{"compound": "aqueous-phase silicon–nitrogen bond hydrolysis assisted by NH₃ in silicon nitride modeled as the Si(OH)₃-N(SiH₃)₂ cluster", "system": "microsolvated by 3 extra waters, 1 mol/L etchant, associative route", "method": "ωB97M-V/SMD//B3LYP-D4", "remark": "this method missed its lab check", "electronic energy of the reactant complex relative to the separated reactants [kJ/mol]": -52.1, "electronic energy of the first transition state relative to the separated reactants (Si-O forms and H transfer) [kJ/mol]": -9.2, "electronic energy of the intermediate relative to the separated reactants (adduct) [kJ/mol]": -35.9, "electronic energy of the second transition state relative to the separated reactants (Si-N breaks and H transfer) [kJ/mol]": 6.6, "electronic energy of the product complex relative to the separated reactants [kJ/mol]": -69.8}
{"compound": "HfF4(100) with one added HfF4 unit", "system": "reaction Hf* + TMEDA(g) → Hf(TMEDA)* (TMEDA = tetramethylethylenediamine) at the added Hf atom (originally bonded to 6 F), 1.52 nm² cell", "method": "ωB97M-V//r2SCAN+rVV10", "remark": "not checked against measurements", "reaction energy of the ligand's uptake [eV]": -3.04}
{"compound": "the gas-phase reaction Sn(nPr)4 → SnH(nPr)3 + propene", "method": "PBE0-D3(BJ)", "remark": "not checked against measurements", "reaction enthalpy at 298 K [kJ/mol]": 111.4, "reaction entropy at 298 K and 1 bar [J/(mol K)]": 200}
{"compound": "amorphous Al₂O₃ surface bearing 7.2 OH groups per nm²", "system": "reaction O-H* + PCl3 → O-PCl2* + HCl, in-plane cell area 1.11 nm², pressure of the gas 10 Pa", "method": "transition-state theory on rev-vdW-DF2//r2SCAN+rVV10", "remark": "not checked against measurements; one patch of a glass that a learned potential made; other bonds change too; the slab has a lower form", "Arrhenius activation energy of desorption of the gaseous product (250 °C) [eV]": 0.38, "log10 of the rate constant of desorption of the gaseous product in s⁻¹ (250 °C)": 11.3}
{"compound": "isolated neutral Fe–Lu atom pair", "system": "lowest-energy state found, with respect to the isolated atoms", "method": "scalar-relativistic MP2", "remark": "not checked against measurements", "interaction energy (0.3 Å apart) [eV]": 10132.1, "interaction energy (0.35 Å apart) [eV]": 6721.1, "interaction energy (0.4 Å apart) [eV]": 4535.5, "interaction energy (0.8 Å apart) [eV]": 355.7, "interaction energy (0.9 Å apart) [eV]": 198.9, "interaction energy (1 Å apart) [eV]": 113.2}
{"compound": "bare Mo(110)", "system": "Si atom (in SiH; bonded to H, and to 3 Mo of the surface) of reacted SiH2Cl2 (split into SiH2 (on Mo) and 2 × Cl (on Mo)), coverage 0.89 per nm²", "method": "r2SCAN+rVV10", "remark": "other products may be lower", "bond length Si-H [Å]": 1.49, "shortest bond length Si-Mo (to the surface) [Å]": 2.47, "longest bond length Si-Mo (to the surface) [Å]": 2.53, "height above the adsorbate-free surface's top heavy atom [Å]": 1.8}
{"compound": "O vacancy near the SiO₂/4H-SiC(112̄0) interface", "system": "z = 0.6 Å into a-SiO₂ (z = 0 at interface 1), bonding neighbors: 2 Si", "method": "TASK", "remark": "one site in one model; shallow levels aren't counted", "stable charge across the gap of 4H-SiC [e]": 0.00}
{"compound": "pristine ruthenium (0001) substrate", "system": "C atom (in C2H6N; bonded to 3 H and N; one of 2 alike) of the adsorbed product of the step SiMe3(NMe2) → SiMe3* + NMe2*, surface concentration Γ = 0.99 nm⁻²", "method": "PBEsol ΔSCF on r2SCAN+rVV10 geometries", "remark": "its lab check passed, but had no case like this; the product may have lower forms", "core-level C 1s binding energy (from the Fermi level, calibrated to one measured line) [eV]": 285.04}
{"compound": "O-vacancy defect in an electrode/orthorhombic Hf₀.₅Zr₀.₅O₂/electrode sandwich (both electrodes TiN(111), extra O: 5.6 atoms nm⁻²)", "system": "site bound to 2 Hf and 2 Zr in the o-Hf₀.₅Zr₀.₅O₂ layer, 4.0 Å away from the electrode's terminating plane at interface 2, defect density 6.3 × 10¹³ cm⁻²", "method": "r2SCAN", "remark": "one site in one model", "number of Bader electrons that the electrode gains from the defect": 0.00, "shortest distance across the vacancy, Zr-Hf [Å]": 3.38}
{"compound": "clean (111) surface of copper", "system": "reaction CoCp2 → Co(C5H5)* + C5H5* (CoCp2 = bis(cyclopentadienyl)cobalt), in-plane cell area 0.88 nm², pressure of the gas 10 Pa", "method": "transition-state theory on rev-vdW-DF2//r2SCAN+rVV10", "remark": "this method missed its lab check on sticking probabilities; a higher saddle may lie on the way; an unconfirmed saddle; crowded by its periodic images; the product can fall back, so it assumes a further step that takes 1 s; with estimated vibrations", "log10 of the net rate per site in s⁻¹, ignoring competing reactions (150 °C)": -8.6, "log10 of the net rate per site in s⁻¹, ignoring competing reactions (250 °C)": -7.0, "log10 of the net rate per site in s⁻¹, ignoring competing reactions (350 °C)": -6.2, "log10 of the net rate per site in s⁻¹, ignoring competing reactions (450 °C)": -7.1}
{"compound": "Rh", "space_group": "Fm3̄m, cubic", "system": "unsupported 1.1-nm-thick nanosheet with (111) faces, made, 5 atomic layers thick, top surface covered by an ordered hydrogen overlayer at 8 atoms nm⁻², T = 300 K, current ∥ [101̄]", "method": "PBEsol on rescaled r2SCAN geometries", "remark": "not checked against measurements; functionals differ widely on its moments", "ballistic conductance per width [G₀/nm]": 23.9, "ballistic conductance per cross-sectional area [×10¹⁵ S/m²]": 1.70, "ratio to the bulk's ballistic conductance per area": 0.730, "ratio to the bulk's conductivity (at the same constant relaxation time)": 0.546, "ratio to the clean film's ballistic conductance (along the same crystal direction)": 0.889}
{"compound": "reaction HF + SiF₃(OSiH₃) → SiF₄ + SiH₃(OH) in aqueous solution", "system": "undissociated species, c = 1 mol/L, pure H2O as implicit solvent only", "method": "ωB97M-V/SMD//B3LYP-D4", "remark": "checked against only a few measurements; the continuum hydrates HF too weakly", "Gibbs energy of reaction at 25 °C [kJ/mol]": -10.3, "electronic energy of reaction [kJ/mol]": -5.2}